Computed values

At the r2SCAN level, monoclinic Li4CdN2 (C2/m) (biaxial ε∥ = -1.2%, (0001) plane) shows a hole mass (harmonic mean over directions) of 1.213 m_e, a median energy of the optical transitions of 3.922 eV, an energy relative to the unstrained cell of 2.153 meV/atom and a mean in-plane stress, positive in tension of -1.982 GPa.

According to r2SCAN, Sr3Cr2C8 (R-3m) has a density of 4.001 g/cm³, a mean distance to the nearest neighbour of 1.830 Å, a lattice constant a of 4.843 Å, a lattice constant c of 28.38 Å and a mean distance from the C site to its first shell of neighbours of 1.536 Å.

At the MEAM (force field) level, hexagonal MnFe3 (P-6m2) shows a volume of 11.9 Å³ per atom.

At the PBEsol level, rhombohedral PbZn6Te7 (R3m) shows a formation energy of -0.34 eV per atom.